First-principles data

At the HSE06 on r2SCAN geometries level, an O atom (bonded to 2 In and 1 Ga; to 2 In, 1 Ga and 1 Zn without the defect; 3.00 Å from the defect) at interstitial H (charge -1; as a hydroxyl; nearest metals Ga at 2.6 Å, Ga at 2.6 Å, Zn at 3.1 Å, Zn at 3.1 Å and Zn at 3.2 Å) in melt-quenched amorphous InGaZnO4 (quench rate 3 K/ps) (remark: such values missed their lab check; a learned potential made the glass; metals trap two of the electrons, and in HSE06 such forms are almost never as stable as charge +1; includes a lasting rearrangement of the glass) shows a nuclear quadrupole coupling constant C_Q of ¹⁷O of 5.65 MHz.